DFT results

With LAK on r2SCAN geometries, we obtain for an In atom (bonded to 5 O; 2.94 Å from the defect) at interstitial H (charge -1; as a hydroxyl; nearest metals Zn at 2.4 Å, Zn at 2.4 Å, In at 2.6 Å, In at 2.7 Å and In at 2.9 Å) in amorphous In-Ga-Zn oxide (In:Ga:Zn = 3:1:2) (remark: such values missed their lab check, which had only other elements; a learned potential made the glass; the structure isn't a minimum in HSE06; it may ionize in a larger cell; metals trap two of the electrons, and in HSE06 such forms are almost never as stable as charge +1; includes a lasting rearrangement of the glass) a quadrupole coupling C_Q of ¹¹⁵In of -95 MHz. With r2SCAN meta-GGA, we obtain for an In atom (bonded to 6 O; 3.52 Å from the defect) at an O vacancy (charge 0; the missing O was bonded to 1 In and 2 Ga; nearest metals Ga at 1.7 Å, In at 2.0 Å, Ga at 2.1 Å, Ga at 3.0 Å and Zn at 3.3 Å) in amorphous InGaZnO4 (cooled at 270 K/ps) (remark: such values missed their lab check, which had only other elements; a learned potential made the glass) a quadrupole coupling C_Q of ¹¹⁵In of 141 MHz and a field-gradient asymmetry η of 0.69. Calculations on an In atom (bonded to 6 O at 2.06 to 2.61 Å) in In2O3 (amorphous) (pristine structure from quench run 4) with r2SCAN with semicore states (remark: such values missed their lab check, which had only other elements; a learned potential made the glass) yield a quadrupole coupling C_Q of ¹¹⁵In of 199 MHz. Calculations on an In atom (bonded to 6 O; 3.30 Å from the defect) at interstitial H (charge -1; as H on metal; nearest metals Zn at 1.6 Å, In at 2.0 Å, In at 3.3 Å, Ga at 3.4 Å and In at 3.6 Å) in In-Ga-Zn oxide (amorphous, 2:2:1 metal atomic ratio) with r2SCAN meta-GGA (remark: such values missed their lab check, which had only other elements; a learned potential made the glass; usually not the lowest form at this charge; includes a lasting rearrangement of the glass; the sign means little, as η is near 1) yield a quadrupole coupling C_Q of ¹¹⁵In of 236 MHz and a field-gradient asymmetry η of 0.98. Calculations on an In atom (bonded to 5 O; 3.57 Å from the defect) at interstitial H (charge +1; as a hydroxyl; nearest metals In at 2.4 Å, In at 2.5 Å, In at 2.6 Å, In at 2.8 Å and In at 3.3 Å) in non-crystalline In-Zn oxide of metal composition In:Zn = 5:1 with r2SCAN meta-GGA (remark: such values missed their lab check, which had only other elements; a learned potential made the glass) yield a quadrupole coupling C_Q of ¹¹⁵In of 258 MHz and a field-gradient asymmetry η of 0.60. Calculations on an In atom (bonded to 4 O; to 5 O without the defect; 2.61 Å from the defect) at interstitial H (charge +1; as a hydroxyl; nearest metals Zn at 2.5 Å, In at 2.5 Å, In at 2.6 Å, Ga at 2.7 Å and In at 3.1 Å) in In-Ga-Zn oxide (amorphous, 2:1:1 metal atomic ratio) with HSE06 on r2SCAN geometries (remark: such values missed their lab check, which had only other elements; a learned potential made the glass) yield a quadrupole coupling C_Q of ¹¹⁵In of 241 MHz. With LAK on r2SCAN geometries, we obtain for an In atom (bonded to 5 O; to 6 O without the defect; 3.88 Å from the defect) at interstitial H (charge -1; as H on metal; nearest metals Ga at 1.7 Å, In at 2.0 Å, In at 2.7 Å, Ga at 3.0 Å and In at 3.6 Å) in non-crystalline In-Ga oxide of metal composition In:Ga = 1:1 (remark: such values missed their lab check, which had only other elements; a learned potential made the glass; usually not the lowest form at this charge) a quadrupole coupling C_Q of ¹¹⁵In of 138 MHz. Calculations on an In atom (bonded to 6 O; 2.56 Å from the defect) at interstitial H (charge +1; as a hydroxyl; nearest metals Zn at 2.2 Å, In at 2.6 Å, In at 2.7 Å, In at 2.8 Å and In at 2.9 Å) in In-Ga-Zn oxide (amorphous, 10:1:1 metal atomic ratio) with LAK on r2SCAN geometries (remark: such values missed their lab check, which had only other elements; a learned potential made the glass) yield a quadrupole coupling C_Q of ¹¹⁵In of 196 MHz. With r2SCAN with semicore states, we obtain for an In atom (bonded to 5 O at 2.03 to 2.25 Å) in In-Ga-Zn oxide (amorphous, 4:2:3 metal atomic ratio) (pristine structure from quench run 6) (remark: such values missed their lab check, which had only other elements; a learned potential made the glass) a quadrupole coupling C_Q of ¹¹⁵In of -236 MHz. With HSE06 on r2SCAN geometries, we obtain for an In atom (bonded to 5 O; 3.59 Å from the defect) at an O vacancy holding two H (charge +2; as one H on metal and a hydroxyl; the missing O was bonded to 3 In and 1 Zn; nearest metals In at 2.0 Å, In at 2.5 Å, In at 2.6 Å, Zn at 2.6 Å and In at 3.6 Å) in In-Ga-Zn oxide (amorphous, 5:1:3 metal atomic ratio) (remark: such values missed their lab check, which had only other elements; a learned potential made the glass; the sign means little, as η is near 1) a quadrupole coupling C_Q of ¹¹⁵In of 196 MHz. Calculations on an In atom (bonded to 5 O and 1 H; to 6 O without the defect; 1.98 Å from the defect) at an O vacancy holding one H (charge +1; as H on metal; the missing O was bonded to 3 In and 1 Zn; nearest metals Zn at 1.9 Å, In at 2.2 Å, In at 2.6 Å, In at 2.7 Å and Zn at 2.7 Å) in non-crystalline In-Zn oxide of metal composition In:Zn = 1:1 with r2SCAN meta-GGA (remark: such values missed their lab check, which had only other elements; a learned potential made the glass) yield a quadrupole coupling C_Q of ¹¹⁵In of -115 MHz and a field-gradient asymmetry η of 0.70.